Simulation summary

When the Ne + Ni system (two neutral atoms in free space) (lowest-lying state found, measured from the free-atom dissociation limit) is calculated with scalar-relativistic CCSD(T) (remark: not checked against measurements; less sure, as one determinant describes the pair poorly), the interaction energy at a separation of 2 Å is 0.610 eV.
When SiMe3Cl adsorbed on bare Cu(100) (coverage 0.99 per nm², intact) is calculated with r2SCAN+rVV10, the shortest bond from adsorbate Cl to surface Cu is 2.55 Å and the largest change in silicon-chlorine bond length on adsorption is 0.043 Å.
When an O atom (bonded to 3 In; 3.07 Å from the defect) at interstitial H (charge +1; as a hydroxyl; nearest metals Ga at 2.4 Å, In at 2.6 Å, In at 2.7 Å, In at 3.0 Å and Ga at 3.3 Å) in amorphous 2:2:1 indium-gallium-zinc oxide is calculated with HSE06 on r2SCAN geometries (remark: such values missed their lab check; a learned potential made the glass; includes a lasting rearrangement of the glass), the C_Q(¹⁷O) is -3.51 MHz.
When the reaction HfCp(OMe)3 → Hf(C5H5)(OMe)2* + OMe* (with one of the surface's OH pulled off it and onto the Hf; HfCp(OMe)3 = (cyclopentadienyl)trimethoxohafnium) on hydroxylated monoclinic ZrO₂(1̄11) facet bearing 4.5 bridging OH groups per square nanometer (1.33 nm² supercell) is calculated with HSE06-D3(BJ)//r2SCAN+rVV10 (remark: r2SCAN+rVV10 missed its lab check on barriers; includes a rearrangement of the surface), the activation energy from the adsorbed state is 1.22 eV.
When the gas-phase reaction Sn(hmds)2 + NH3 → Sn(NH2)(hmds) + SiMe3(NHSiMe3) (hmds: bis(trimethylsilyl)amido) is calculated with ωB97M(2)//PBE0-D3(BJ) (remark: not checked against measurements; the barrier from the reactants' complex may be much higher), the one-step activation enthalpy at 298 K relative to the separated reactants is 11.6 kJ mol⁻¹.
When the SO₂ adsorption complex on an isolated two-dimensional MoS₂ single layer (0.72 intact molecules per nm²) is calculated with r2SCAN+rVV10, the smallest interatomic distance between non-bonded adsorbate S and surface S atoms is 3.25 Å and the largest change in sulfur-oxygen bond length on adsorption is 0.002 Å.
When the reaction Zn(C2H5)(hfac)* → Zn(hfac)* + C2H5* on Rh(111) (hfac: hexafluoroacetylacetonate) is calculated with optB88-vdW//rev-vdW-DF2 (remark: the same calculation in rev-vdW-DF2 missed its lab check), the ETS − EIS, with the adsorbed reactant as initial state is 0.14 eV and the TS energy vs. gas-phase reactant is -2.52 eV.
When the one-electron reduction of [Ce(OH)₃(H₂O)₄]⁺ to [Ce(OH)₂(H₂O)₅]⁺ with uptake of one H⁺ in water is calculated with PBE0-D3(BJ)/SMD//B3LYP-D4 with no outer waters (remark: the same calculation in ωB97M-V/SMD missed its lab check; the method's mean absolute error on like measurements is 0.38 V), the standard electrode potential vs SHE is 1.23 V.
When the reaction Hf* + Cl* + Hdmae(g) → Hf(dmae)* + HCl(g) (dmae = 2-dimethylaminoethoxide) at a top Hf atom (originally bonded to 4 O and 3 Cl) on chlorinated monoclinic HfO2(-111), with 9.2 Cl per nm² (1.31 nm² cell) is calculated with HSE06-D3(BJ)//r2SCAN+rVV10 (remark: not checked against measurements; includes the strain of a crowded layer; may include a rearrangement of the surface), the ΔE of ligand uptake is -0.88 eV.
We ran ωB97X-D3(BJ) on the gas-phase proton-transfer reaction IrF₆ + HI → IrF₅I + HF and found that its entropy of reaction at 298 K and 1 bar is 26.7 J/(mol K) and its ΔZPE of reaction is 2.9 kJ mol⁻¹.
We ran optB88-vdW//rev-vdW-DF2 on Ti(NH₃)Br₂(ads) → Ti(NH₃)Br(ads) + Br(ads) on TiN(100) with mixed N/Ti termination (remark: the same calculation in rev-vdW-DF2 missed its lab check; the top lies below the separated reactants or products) and found that its ETS − EIS, with the adsorbed reactant as initial state is 0.84 eV.
When the aqueous half-reaction [SnF2(OH)2(H2O)2] + 2 e⁻ ⇌ [SnF2(OH)2]²⁻ + 2 H2O is calculated with r2SCAN-D4/SMD//B3LYP-D4 with 12 explicit outer waters (remark: the method's mean absolute error on like measurements is 0.30 V), the standard electrode potential vs SHE is -0.36 V.
When SiMe3F adsorbed on α-cristobalite SiO2(101) with 2.4 OSiMe3 and 2.4 OH per nm² (coverage 0.61 per nm², intact) is calculated with ωB97M-V//r2SCAN+rVV10 (remark: not checked against measurements; distant slab atoms move, so it may depend on the cell's size; one of several forms of this termination), the electronic adsorption energy ΔE_ads, exothermic negative is -0.51 eV.
When the entrance-channel complex of the gas-phase MoOCl₃ + BH₃ → MoH(BH₂O)Cl₃ addition (multiplicity = 2) is calculated with ωB97X-D3(BJ), the S − S(separated reactants) at 298 K and 1 bar is -155.4 J/(mol K), the r(Mo–B) for the extra bond linking the two reactants is 2.56 Å, the Mo-B MBO (additional reactant–reactant bond) is 0.26, the r(Cl–B) for the extra bond linking the two reactants is 1.93 Å, the Cl-B MBO (additional reactant–reactant bond) is 0.74 and the sum of Hirshfeld atomic charges Σq over the fragment from reactant 1 is 0.15 e.
We ran LAK ΔSCF on r2SCAN geometries on an In atom (neighbours O at 2.10, 2.16, 2.20, 2.22 and 2.57 Å; H at 1.91 Å; nearest metal In at 3.22 Å; 1.91 Å from the defect) at an O vacancy holding one H (charge +1; as H on metal; the missing O was bonded to 4 In; nearest metals In at 2.2 Å, In at 2.3 Å, In at 2.4 Å, In at 2.5 Å and In at 3.7 Å) in non-crystalline In-Ga oxide of metal composition In:Ga = 1:1 (remark: not checked against measurements; a learned potential made the glass; without the cell's charged background, about 0.2 eV higher per unit of positive charge) and found that its In 3d core-level binding energy shift relative to the In average in the defect-free film is 0.07 eV.
When rutile TiO2 ((111) film strained 50% of the way to the lattice of MoO2, space group C2/c, the ideal rutile cell's axes a ≤ b, single domain at 0 K and fixed strain) is calculated with LDA (remark: the same calculation in r2SCAN+rVV10 missed its lab check; undoped rutile TiO2 comes out much too soft), the average static dielectric constant is 157, the through-thickness static relative permittivity is 177, the static relative permittivity along the a axis is 105, the zero-frequency dielectric constant for E ∥ b is 105 and the static k value in the c direction is 261.